{"compound": "MoMn2Si", "space_group": "C2/m", "method": "LDA", "density of states within about 0.4 eV of the Fermi energy [states/eV per atom]": 0.630}
{"compound": "Pu2Ni2In", "space_group": "P4/mbm", "method": "LDA", "remark": "not the ground state", "density of states within about 0.4 eV of the Fermi energy [states/eV per atom]": 2.799, "spin polarization near EF [%]": 77.77, "maximum local spin moment [μ_B]": 4.598}
{"compound": "N2 Zr3", "space_group": "R-3c, #167", "system": "substitutional Pb impurity at the Zr site, 8.33% Pb", "method": "LDA", "density of states within about 0.4 eV of the Fermi energy [states/eV per atom]": 0.491}
{"compound": "Fe1 Ru5 Sc6", "space_group": "Immm, #71", "system": "neutral Fe-on-Ru antisite defect (site 3 of 3), 24-atom cell", "method": "MGGAC", "density of states within about 0.4 eV of the Fermi energy [states/eV per atom]": 0.544, "spin polarization near EF [%]": -17.48, "net spin magnetic moment per cell [μ_B]": 6.952, "maximum local spin moment [μ_B]": 2.615}